When cubic BaSrAlTaO6 in F-43m, No. 216 is calculated with hybrid DFT (HSE06), the calculated energy band gap is 5.25 eV.
We ran DFT (r2SCAN) on hexagonal Ni3Ge (nickel germanide) in P6_3/mmc, No. 194 and found that its calculated energy band gap is 0.00 eV.
When tetragonal Ba3ReN4H in I4/mcm, No. 140 is calculated with DFT (r2SCAN), the calculated energy band gap is 1.63 eV.
We ran DFT (r2SCAN) on InMo3Te3 in P63/m and found that its calculated energy band gap is 0.00 eV. As measured, it has a band gap of 0 eV (a metal, no gap).
When cubic Bi2Si2O7 in Fd-3m, No. 227 is calculated with hybrid DFT (HSE06), the calculated energy band gap is 3.77 eV.
When rhombohedral NaCu3S2 (sodium copper sulfide) in R-3m, No. 166 is calculated with DD-r2SCANH with spin-orbit coupling, the calculated energy band gap is 1.86 eV.
We ran hybrid DFT (HSE06) on triclinic Al4V2O11 (aluminum vanadium oxide) in P-1, No. 2 and found that its calculated energy band gap is 3.79 eV.
We ran r2SCAN+U on Mo2Si2O7 in C2/m and found that its calculated energy band gap is 4.07 eV.